1. Ru in P63/mmc, H-H pair (interstitial H), 96-site supercell: r2SCAN H–H separation in the most stable configuration found 4.25 angstrom
2. the transition state of the gas-phase oxidative addition MoCp(CO)(NO) + H2 → MoH2Cp(CO)(NO), quintet path, step 1 of 2: ωB97X-D3(BJ) breaking H–H bond length 0.77 angstrom, Mayer BO for the H-H bond that undergoes cleavage 0.86, internuclear distance R(Mo–H) for the shorter bond formed on going from reactants to products 2.35 angstrom, Mo–H bond order (Mayer) for the shorter of the bonds formed in the reaction 0.12, Mo–H distance for the longer bond formed in the reaction 2.38 angstrom, bond order from Mayer analysis of the longer Mo–H bond formed on going from reactants to products 0.12
3. gas-phase abstraction Ni(acac)2 + H → Ni(CH3C(O)CHC(CH2)O)(acac) + H2, acac: acetylacetonate: ωB97X-D3(BJ) length of the new H-H bond in the second product 0.76 angstrom, Mayer bond order of the new H-H bond in the second product 1.00
4. oxidative addition Ni(PF3)3(g) + H2(g) → NiH2(PF3)3(g): ωB97X-D3(BJ) (remark: a species has a lower, rearranged form) length of the broken H–H bond at the product geometry 2.96 angstrom, bond order (Mayer) of the cleaved hydrogen–hydrogen bond in the reaction product 0.08, length of the newly formed Ni–H bond in the product 1.48 angstrom, q_Hirshfeld(Ni) in the product -0.20 e
5. vapor-phase H2 addition to MoOF4 producing MoH(OH)F4: ωB97X-D3(BJ) length of the broken H–H bond at the product geometry 3.47 angstrom, bond order (Mayer) of the cleaved hydrogen–hydrogen bond in the reaction product 0.00, length of the newly formed Mo–H bond in the product 1.64 angstrom, product Mayer bond order for the newly created Mo–H bond 0.92, length of the newly formed H–O bond in the product 0.98 angstrom, product Mayer bond order for the newly created H–O bond 0.92
6. gas-phase oxidative addition Ru(PhEt) + H2 → RuH2(PhEt), PhEt: ethylbenzene: ωB97X-D3(BJ) length of the broken H–H bond at the product geometry 1.88 angstrom, bond order (Mayer) of the cleaved hydrogen–hydrogen bond in the reaction product 0.03, length of the newly formed Ru–H bond in the product 1.60 angstrom, q_Hirshfeld(Ru) in the product 0.25 e